Calculated properties

GGA-PBEsol gives tetragonal perovskite PTO (P = 16 GPa) a directional harmonic mean hole mass ⟨1/mh*⟩⁻¹ of 0.404 m0.
revPBE+D3 predicts that MgCd3Zn3O7 [Cm, #8] (uniaxial strain ∥ [001]: +1.6%) (remark: doubtful) has a directional harmonic mean hole mass ⟨1/mh*⟩⁻¹ of 0.378 m0.
DFT-LDA predicts that a nanosheet of ordered MoS0.5Se1.5 has a directional harmonic mean hole mass ⟨1/mh*⟩⁻¹ of 0.683 m0.
GGA-PBEsol predicts that Ba2ScTaO6 [P4/mmm, #123] (remark: doubtful) has a directional harmonic mean hole mass ⟨1/mh*⟩⁻¹ of 1.632 m0.
rev-vdW-DF2 gives ordered WS0.75SeTe0.25 [Cm, #8] (uniaxially strained by +1.6% along [010], zero transverse strain) a directional harmonic mean hole mass ⟨1/mh*⟩⁻¹ of 0.886 m0, a strain-induced change in total energy of 2.964 meV per atom and an axial stress under uniaxial loading (tensile positive) of 2.989 GPa.
r²SCAN gives In2GeSiO7 [Cm, #8] ((001) in-plane biaxial strain of +3%) (remark: doubtful) a directional harmonic mean hole mass ⟨1/mh*⟩⁻¹ of 7.020 m0.
PBE+D3(BJ) predicts that a sheet of Sb2Se3 (remark: doubtful) has a directional harmonic mean hole mass ⟨1/mh*⟩⁻¹ of 0.603 m0.
r²SCAN gives ordered Sc0.5In0.5N [P3m1, #156] (remark: doubtful) a directional harmonic mean hole mass ⟨1/mh*⟩⁻¹ of 0.571 m0.
GLLB-SC gives ordered Mg0.5Zn0.5O [Cm, #8] (uniaxial strain ∥ [100]: +1.5%) a directional harmonic mean hole mass ⟨1/mh*⟩⁻¹ of 1.232 m0.
r2SCAN+D3(BJ) gives AlBNP [P-6m2, #187] a directional harmonic mean hole mass ⟨1/mh*⟩⁻¹ of 0.236 m0.
r²SCAN gives GeSn3S5Se3 [Pm] a directional harmonic mean hole mass ⟨1/mh*⟩⁻¹ of 0.659 m0.
GGA-PBEsol gives ordered CdAl1.5Ga0.5S4 [C2, #5] ((010) in-plane biaxial strain of +1.5%) (remark: doubtful) a directional harmonic mean hole mass ⟨1/mh*⟩⁻¹ of 2.064 m0.
GGA-PBE predicts that ordered Sc0.5In0.25Al0.25N [Cmmm, #65] (uniaxial strain ∥ [100]: -2%) has a directional harmonic mean hole mass ⟨1/mh*⟩⁻¹ of 0.302 m0, a strain-induced change in total energy of 5.231 meV per atom and an axial stress under uniaxial loading (tensile positive) of -7.449 GPa.
MS2 gives Sc2AlBN4 [Pm, #6] a directional harmonic mean hole mass ⟨1/mh*⟩⁻¹ of 1.948 m0.
TASK gives GaB2N2P [P3m1, #156] (P = 10 GPa) a directional harmonic mean hole mass ⟨1/mh*⟩⁻¹ of 0.314 m0.
GGA-PBEsol predicts that Pb3HfTi2O9 [Cmmm, #65] (remark: doubtful) has a directional harmonic mean hole mass ⟨1/mh*⟩⁻¹ of 0.454 m0.